* Mo₆As₅P (space group P6̄2m): DFT-HSE06 lowest optical-branch frequency at the BZ center (negative for an imaginary mode) 148.3 cm^-1
* PtRh₃ (space group Cmmm), on the lattice of PtPd3: DFT-PBEsol lowest optical-branch frequency at the BZ center (negative for an imaginary mode) 111.5 cm^-1